Formula & Space group & Theory & Highest polar LO phonon frequency [cm⁻¹] \\
\hline
CoBr2·2H2O & C2/m, No. 12 & r2SCAN+U+rVV10 and PBEsol+U & 3631 \\
half-Heusler titanium nickel tin & F-43m, No. 216 & r²SCAN & 290 \\
CuZrTiO5 & P2_12_12_1, No. 19 & r2SCAN and HSE06 & 830 \\
Ca2Bi2Se5 & P-3m1 & r2SCAN and r2SCAN+rVV10 & 264 \\
CdI2-type cobalt(II) bromide & - & r2SCAN+U+rVV10 and HSE06 & 224 \\
MgPd2F8 & C2/m, No. 12 & r2SCAN and HSE06 & 667 \\
BaHo2PdO5 & P4/mbm & r²SCAN & 713 \\
Cs2PO3F (cesium monofluorophosphate) & Pnma, No. 62 & r²SCAN & 1200 \\
Ba3Mn2RuO9 & R3m & r2SCAN+U and HSE06 & 740 \\
PdCrO4 & Cmmm, No. 65 & r2SCAN+U and HSE06 & 819 \\
Dy2CuGe4O12 & P-1, No. 2 & r2SCAN and HSE06 & 905 \\
ordered Hg0.25Zn0.75Se & Pmn2_1, No. 31 & r2SCAN and r2SCAN+rVV10 & 244 \\